Calculated properties

amorphous In-Zn oxide (In:Zn = 5:1), In atom (neighbours O at 2.00, 2.05, 2.09 and 2.13 Å; nearest metal Zn at 3.16 Å; 3.96 Å from the defect) at interstitial H (charge +1; as a hydroxyl; nearest metals In at 2.6 Å, In at 2.7 Å, In at 2.8 Å, In at 2.9 Å and In at 3.1 Å) by r2SCAN meta-GGA (remark: such values missed their lab check, which had only other elements; a learned potential made the glass) -> ¹¹⁵In quadrupolar coupling constant C_Q -259 MHz, asymmetry η_Q of the quadrupole coupling tensor 0.38
rutile GeO2, Si-vacancy pair (Si_Ge–V_O), charge +1, spin 1/2, about C2v symmetry, nucleus: O with 3 Ge at 1.87 to 1.93 Å, 1.87 Å from the atom with the most spin by HSE06 hybrid DFT (remark: this charge is never the stable one) -> oxygen-17 hyperfine interaction tensor eigenvalue closest to zero -146 MHz, ¹⁷O HFC principal value A_ii (second largest in magnitude) -149 MHz, ¹⁷O A-tensor eigenvalue of largest magnitude -195 MHz, core-polarisation term of the isotropic ¹⁷O HFCC 9.26 MHz